Computed values

CsAuHgO$_{2}$ (Cmme) was studied in PBEsol (remark: doubtful), where its mean electronic relative permittivity equals 5.493 and its long-wavelength refractive index (mean over directions) equals 2.344.

Within PBEsol, RbScTe$_{2}$ (P6$_{3}$/mmc) (remark: doubtful) is found to have a mean electronic relative permittivity of 8.480 and a long-wavelength refractive index (mean over directions) of 2.912.

Within PBEsol, Cd3Be2S3Te2 (I-4m2) (remark: doubtful) is found to have a mean electronic relative permittivity of 7.475 and a long-wavelength refractive index (mean over directions) of 2.734.

Within PBEsol, Mg$_{3}$ZnSTeSe$_{2}$ (Amm2) (remark: doubtful) is found to have a mean electronic relative permittivity of 5.599 and a long-wavelength refractive index (mean over directions) of 2.366.

Within PBEsol, MgCd$_{2}$Se$_{3}$ (P3m1) (in the unit cell of MgCd$_{2}$S$_{3}$) (remark: doubtful) is found to have a mean electronic relative permittivity of 6.443 and a long-wavelength refractive index (mean over directions) of 2.538.

Cs$_{2}$Rb$_{2}$KCuSb$_{2}$ (R$\bar{3}$m) was studied in PBEsol (remark: doubtful), where its mean electronic relative permittivity equals 7.057 and its long-wavelength refractive index (mean over directions) equals 2.656.

Within AK13, Mg2V2O7 (C2/m) is found to have a mean electronic relative permittivity of 3.888 and a long-wavelength refractive index (mean over directions) of 1.972.

Within PBEsol, Be3Zn3SeTe5 (P3m1) (remark: doubtful) is found to have a mean electronic relative permittivity of 7.929 and a long-wavelength refractive index (mean over directions) of 2.816.

Zr3Pt4As4 (I-42m) was studied in r²SCAN+D3(BJ) (remark: doubtful), where its mean electronic relative permittivity equals 17.35 and its long-wavelength refractive index (mean over directions) equals 4.166.

KVCl$_{6}$ (F$\bar{4}$3m) was studied in PBEsol (remark: doubtful), where its mean electronic relative permittivity equals 4.971 and its long-wavelength refractive index (mean over directions) equals 2.230.

Within LDA, TlLiHgTe2 (I-4m2) (remark: doubtful) is found to have a mean electronic relative permittivity of 14.88 and a long-wavelength refractive index (mean over directions) of 3.857.

Sb$_{4}$N$_{6}$S (Pnnm) was studied in PBEsol (remark: doubtful), where its mean electronic relative permittivity equals 7.000 and its long-wavelength refractive index (mean over directions) equals 2.646.